Computed values

Q: What does r²SCAN+rVV10 with HSE06 band edges give for a Se-for-S substitution in hexagonal CdS?
A: The only stable charge is 0.00 e.

Task: estimate the HSE06 hybrid DFT result for an Ir-for-Sb substitution in α-Sb₂Te₃ (remark: this method missed its lab check).
Answer: only stable charge 0.00 e

Task: estimate the r²SCAN+rVV10 with HSE06 band edges result for a Rh-for-Bi substitution in monoclinic BiSbTe₃ (space group P2/m, #10) (an ordered alloy) (remark: this method missed its lab check).
Answer: only stable charge 0.00 e

Q: What does HSE06 hybrid DFT give for a Li interstitial defect in monoclinic B₄C (space group Cm, #8) (remark: the carriers may be the host's own; a lower state may be missing; a further charge may be stable; this method missed its lab check)?
A: The only stable charge is 1 e.

Q: What does DD-RSH-CAM give for a K interstitial defect in cubic InAl₃As₄ (space group P-43m, #215) (an ordered alloy) (remark: the carriers may be the host's own; a lower state may be missing; a further charge may be stable; this method missed its lab check)?
A: The only stable charge is 1 e.

Q: What does DD-RSH-CAM give for a N-for-As substitution in cubic Al₈SbAs₇ (space group F-43m, #216) (an ordered alloy, on the 24g site with 4 Al neighbours at a mean 2.47 Å)?
A: The only stable charge is 0.00 e.

Q: What does r²SCAN with HSE06 band edges give for an Y-for-Al substitution in tetragonal InAlP₂ (space group P-4m2, #115)?
A: The only stable charge is 0.00 e.

Task: estimate the r²SCAN+rVV10 with HSE06 band edges result for S on Te's site in zinc-blende CdTe (space group F-43m).
Answer: only stable charge 0.00 e

Task: estimate the r²SCAN+rVV10 with HSE06 band edges result for a B-for-Ga substitution in tetragonal GaAlSb₂ (space group P-4m2, #115) (an ordered alloy).
Answer: only stable charge 0.00 e